First-principles data

* Sr2PdCu3Sn4 in C222, Zr substituting for Sr, 1 in 6: vdW-DF2 (remark: doubtful: it includes the strain energy of another functional's geometry) substitution energy 2.61 eV
* Mg2Cd4Y3Ag3 in Imm2: r2SCAN+SOC (remark: doubtful: it includes the strain energy of another functional's geometry) energy of mixing from Mg2YAg and Cd2YAg in the F-43m structure 12.31 meV/atom
* orthorhombic SbAsTe<sub>3</sub> in Pnma, I dopant on a Te site (ITe) (next to 1 As and 2 Sb), 1 in every 24 substituted: r2SCAN+D4 (remark: doubtful: it includes the strain energy of another functional's geometry) substitution energy 0.01 eV
* rhombohedral Ru<sub>3</sub>Co<sub>2</sub>Ni<sub>2</sub> in R-3m: DFT-PBEsol lowest optical phonon at the zone centre (negative if imaginary) 69.65 cm⁻¹
* trigonal In<sub>4</sub>P<sub>2</sub>AsSb(11-20) surface in P3m1, 4.3 Å thick: DFT-r2SCAN ionization potential 5.56 eV
* cubic V<sub>6</sub>AlSn in Pm-3, Zn dopant on an Al site (Zn<sub>Al</sub>), 1 in every 4 substituted: DFT-PBEsol density of states within about 0.4 eV of the Fermi level 1.395 states/eV per atom, spin polarisation near the Fermi level -6.90 %, net spin moment of the cell 5.94 μB, largest spin moment on one atom 0.206 μB
* monoclinic In<sub>2</sub>Ga<sub>2</sub>PAs<sub>3</sub> in C2: DFT-r2SCAN lattice constant a 12.95 Å, lattice constant b 5.850 Å, lattice constant c 5.848 Å
* cubic Ta<sub>3</sub>W<sub>5</sub> in Im-3m, Zr dopant on a Ta site (ZrTa), 1 in every 12 substituted: r2SCAN+SOC density of states within about 0.4 eV of the Fermi level 0.612 states/eV per atom
* rhombohedral Ca<sub>3</sub>NiMnO<sub>6</sub> in R-3c: mBEEF (remark: not the ground state) magnetic moment 0.45 μB/atom
* tetragonal Fe<sub>2</sub>Ir<sub>9</sub>Rh in P4/mmm: DFT-r2SCAN density of states within about 0.4 eV of the Fermi level 0.925 states/eV per atom, spin polarisation near the Fermi level 11.65 %, largest spin moment on one atom 3.171 μB
* tetragonal Hf<sub>3</sub>Zn<sub>2</sub> in P4/mmm: PET-MAD-S 1.6 (machine-learned potential) formation energy -0.19 eV/atom
* tetragonal TaIr<sub>4</sub>Al<sub>5</sub> in P4/mmm, Ga dopant on an Al site (GaAl) (site 2 of 3), 1 in every 20 substituted: r2SCAN+SOC density of states within about 0.4 eV of the Fermi level 0.243 states/eV per atom
* rhombohedral CdS(11-20) surface in R3m, 6.2 Å thick: DFT-HSE06 mean distance to the nearest neighbour 2.481 Å, distance between the film's outermost nuclei 4.405 Å, shortest distance between two atoms 2.448 Å
* monoclinic VSn<sub>2</sub>S<sub>5</sub>Se in Cm, two-dimensional (2D) nanosheet, layer count 2: r2SCAN+D3(BJ) largest spin moment on one atom 1.255 μB
* ζ′-Au<sub>5</sub>Sn, Bi dopant on a Sn site (BiSn), 1 in every 4 substituted: DFT-r2SCAN substitution energy 0.58 eV
* monoclinic IrCuO<sub>3</sub> in C2/m: DFT-r2SCAN calculated band gap 0.00 eV